Within r²SCAN, Zn₂SnGeN₄ (Pmn2₁) is found to have a Ge 4s electron count per atom (filled states) of 0.9, an occupied Ge 4s band centre relative to the VBM of -10.85 eV, a Ge 4p electron count per atom (filled states) of 1.2, an occupied Ge 4p band centre relative to the VBM of -4.52 eV, a N 2p electron count per atom (filled states) of 4.5 and an occupied N 2p band centre relative to the VBM of -3.22 eV.
Cs₂MnVBr₆ (Fm3̄m) was studied in r²SCAN+U+rVV10, where its m*_DOS (electrons) equals 0.89 m_e, its CB effective density of states at 300 K equals 2.1e+19 cm^-3, its splitting between the lowest CB and the next like-spin CB equals 1.17 eV, its separation between the spin-up and spin-down conduction band minima equals 0.85 eV, its hole eff. mass equals 4.0 m_e and its hole DOS mass mdh equals 9.0 m_e.
Within r²SCAN, TlBa₂CuO₅ (Tl-1201) is found to have a N(EF) with SOC of 0.38 per eV per atom.
V₄W₃Rh (Pmmm) was studied in r²SCAN, where its unscreened intraband plasma energy equals 4.96 eV, its minimum Drude plasma frequency over polarization directions equals 4.69 eV, its lowest bulk plasmon energy equals 12.03 eV, its negative of the ratio of the real to the imaginary part of the permittivity at 633 nm equals 0.28, its solar energy absorption of an opaque layer equals 34 % and its visible light transmittance of a 10 nm film equals 17 %.